Calculated properties

a mean-field microkinetic model on rev-vdW-DF2 (worse than guessing on published processes) gives thermal ALD of CuAl on Al/Cu-terminated η2-CuAl(001) (axes b < c < a) from Cu(dmap)2, then AlCl3, then H2 (doses: 10 Pa for 2 s then 100 Pa for 10 s then 100 Pa for 10 s, with 5 s purges, dmap: 1-dimethylamino-2-propoxide) (remark: this model missed its lab check; growth from the precursor alone may be false; the precursor already loosens a ligand as it lands; the model has no sink for the precursor's carbon, so any that stays limits growth; saturation is unsure, as dense layers rebuild the surface; self-limited growth, off the film's composition) a net Al growth per cycle (100 °C) of 0.00 atoms/nm² and a net Cu growth per cycle (100 °C) of 0.40 atoms/nm².